| formula | case | method | remark | result |
|---|---|---|---|---|
| dissociation of adsorbed SiH2CH3 into SiHCH3* and H* on Si-terminated NbSi2(10-12) | - | harmonic transition-state theory on RPBE//rev-vdW-DF2 | further bonds break past the saddle | log10 of the forward rate constant in s⁻¹ at 200 °C 13.0; log10 of the forward rate constant in s⁻¹ at 300 °C 13.0; log10 of the forward rate constant in s⁻¹ at 400 °C 13.0; base-10 logarithm of the per-site reverse rate constant in s⁻¹ at 300 °C and unit coverages 9.7 |
| reaction Si3H8* → SiH3SiHSiH3* + H* on Ru/Si-terminated CsCl-type RuSi(110) precovered with 1.2 dmbd per nm² | 1.7 nm² cell, dmbd: 2,3-dimethylbutadiene | harmonic transition-state theory on RPBE//rev-vdW-DF2 | an adsorbate has partly split; it may split as it lands; the surface itself rearranges | log10 of the forward rate constant in s⁻¹ at 200 °C 4.0; log10 of the forward rate constant in s⁻¹ at 300 °C 5.5; log10 of the forward rate constant in s⁻¹ at 400 °C 6.5 |
| elementary step Ru(CH2C(CH)CH2)(C6H6)* → Ru(C6H6)* + CH2C(CH)CH2* over the Ru(0001) slab | - | harmonic transition-state theory on r2SCAN+rVV10//rev-vdW-DF2 | the same calculation in rev-vdW-DF2 missed its lab check on barriers | log10 of the forward rate constant in s⁻¹ at 200 °C 9.6; log10 of the forward rate constant in s⁻¹ at 300 °C 10.2; log10 of the forward rate constant in s⁻¹ at 400 °C 10.6; base-10 logarithm of the per-site reverse rate constant in s⁻¹ at 300 °C and unit coverages 9.0 |
| reaction Al(Cp)* → Al* + (Cp)* on Al-terminated θ-CuAl2(001) precovered with 10.9 Al per nm² | 1.46 nm² surface supercell | harmonic transition-state theory on optB88-vdW//rev-vdW-DF2 | the same calculation in rev-vdW-DF2 missed its lab check on clean surfaces' barriers; the surface itself rearranges | log10 of the forward rate constant in s⁻¹ at 200 °C 6.3; log10 of the forward rate constant in s⁻¹ at 300 °C 7.3; log10 of the forward rate constant in s⁻¹ at 400 °C 7.9 |
| *AlCl4 → *AlCl3 + *Cl on the Al/Co-terminated CoAl(110) facet | - | harmonic transition-state theory on optB88-vdW//rev-vdW-DF2 | the same calculation in rev-vdW-DF2 missed its lab check on barriers; a bond is so stretched that an adsorbate may be little more than its pieces; the barrier may be too low, as DFT didn't follow the whole path | log10 of the forward rate constant in s⁻¹ at 200 °C 8.8; log10 of the forward rate constant in s⁻¹ at 300 °C 9.5; log10 of the forward rate constant in s⁻¹ at 400 °C 9.9 |
| surface reaction AlClI2_ads → AlI2_ads + Cl_ads on Al3Sc(111), Al/Sc termination | - | harmonic transition-state theory on rev-vdW-DF2 | this method missed its lab check on barriers | log10 of the forward rate constant in s⁻¹ at 200 °C 9.5; log10 of the forward rate constant in s⁻¹ at 300 °C 10.1; log10 of the forward rate constant in s⁻¹ at 400 °C 10.5; base-10 logarithm of the per-site reverse rate constant in s⁻¹ at 300 °C and unit coverages 10.0; log10 of the reactive sticking probability at 300 °C 0.0 |
| NHN* → N2* + H* on Mo(110) | - | harmonic transition-state theory on optB88-vdW//rev-vdW-DF2 | the same calculation in rev-vdW-DF2 missed its lab check on barriers | log10 of the forward rate constant in s⁻¹ at 200 °C 2.1; log10 of the forward rate constant in s⁻¹ at 300 °C 4.0; log10 of the forward rate constant in s⁻¹ at 400 °C 5.4; base-10 logarithm of the per-site reverse rate constant in s⁻¹ at 300 °C and unit coverages -0.3 |
| surface reaction SiCl3I_ads → SiCl3_ads + I_ads on NiSi(111), Ni/Si termination | - | harmonic transition-state theory on r2SCAN+rVV10//rev-vdW-DF2 | the same calculation in rev-vdW-DF2 missed its lab check on barriers | log10 of the forward rate constant in s⁻¹ at 200 °C 7.6; log10 of the forward rate constant in s⁻¹ at 300 °C 8.5; log10 of the forward rate constant in s⁻¹ at 400 °C 9.1; base-10 logarithm of the per-site reverse rate constant in s⁻¹ at 300 °C and unit coverages -7.2; log10 of the reactive sticking probability at 300 °C -3.2 |
| surface reaction CH3NCH2_ads → CH2NCH2_ads + H_ads on TiN(100), N/Ti termination | - | harmonic transition-state theory on r2SCAN+rVV10//rev-vdW-DF2 | the same calculation in rev-vdW-DF2 missed its lab check on barriers | log10 of the forward rate constant in s⁻¹ at 200 °C 5.3; log10 of the forward rate constant in s⁻¹ at 300 °C 6.4; log10 of the forward rate constant in s⁻¹ at 400 °C 7.2; base-10 logarithm of the per-site reverse rate constant in s⁻¹ at 300 °C and unit coverages 11.3; log10 of the reactive sticking probability at 300 °C -0.7 |
| the reaction CO2* → CO* + O* on Si-terminated tetragonal WSi2(112) | - | harmonic transition-state theory on RPBE//rev-vdW-DF2 | - | log10 of the forward rate constant in s⁻¹ at 200 °C 7.6; log10 of the forward rate constant in s⁻¹ at 300 °C 8.8; log10 of the forward rate constant in s⁻¹ at 400 °C 9.6; log10 of the reactive sticking probability at 300 °C -5.9 |
| Al(CH3)Cl2* dissociation into AlCl2* and CH3* on the Al/Ir-terminated IrAl(110) surface | - | harmonic transition-state theory on rev-vdW-DF2 | this method missed its lab check on barriers; an earlier saddle may be higher; only an estimate, as no saddle converged | log10 of the forward rate constant in s⁻¹ at 200 °C 11.1; log10 of the forward rate constant in s⁻¹ at 300 °C 11.3; log10 of the forward rate constant in s⁻¹ at 400 °C 11.4; base-10 logarithm of the per-site reverse rate constant in s⁻¹ at 300 °C and unit coverages 9.2; log10 of the reactive sticking probability at 300 °C 0.0 |
| IrF(ad) + H(ad) → Ir(ad) + HF(ad) on Ir(211) | - | harmonic transition-state theory on RPBE//rev-vdW-DF2 | the saddle is only one stage's, and another may be higher; DFT didn't follow the whole path | base-10 logarithm of the per-site forward rate constant in s⁻¹ at 200 °C and unit coverages -2.2; base-10 logarithm of the per-site forward rate constant in s⁻¹ at 300 °C and unit coverages 0.4; base-10 logarithm of the per-site forward rate constant in s⁻¹ at 400 °C and unit coverages 2.2; base-10 logarithm of the per-site reverse rate constant in s⁻¹ at 300 °C and unit coverages 10.8 |